Calculated properties

When amorphous LaAlO3 (over 5 cells of 105 atoms) is calculated with r2SCAN+rVV10 (remark: a learned potential made the glass), the density is 4.96 g/cm³.

When monoclinic (P21/c) HfO2 with Lu on 6.25% of the cation sites and compensating vacancies on 1.56% of the O sites (clamped to the polar phase's (111) plane at -2% biaxial strain, in its own lowest orientation, one quasi-random Hf30Lu2O63 cell) is calculated with r2SCAN+rVV10 (remark: the monoclinic phase is strongly distorted), the density ρ is 10.161 g/cc and the effective polar vibrational mode frequency is 301 cm-1.

When zinc atoms randomly occupying molybdenum lattice sites in molybdenum in Im-3m (12.0 per 100 lattice sites) is calculated with PBEsol, the density ρ is 10.2 g/cc and the (V − V_perfect)/V_perfect at equal number of lattice sites (uncertainty ≥ 0.5 pp) is -1.2 %.